* CrTi4C2N3 (I4mm): r²SCAN (remark: not the ground state) D(E) averaged from about 0.2 eV below to about 0.2 eV above EF 0.435 states/eV per atom, spin polarisation near the Fermi level 26.07 %, highest spin moment of any atom 2.112 μ_B
* BaMgCu2P2 (P-3m1), +1.5% biaxial strain in the (10-10) plane: HSE D(E) averaged from about 0.2 eV below to about 0.2 eV above EF 0.037 states/eV per atom
* Zn8Si (I4/mmm): vdW-DF (remark: doubtful: the k-mesh, or the interpolation on it, may be too coarse) D(E) averaged from about 0.2 eV below to about 0.2 eV above EF 0.270 states/eV per atom
* NbHf4C4 (I4/m): r²SCAN D(E) averaged from about 0.2 eV below to about 0.2 eV above EF 0.415 states/eV per atom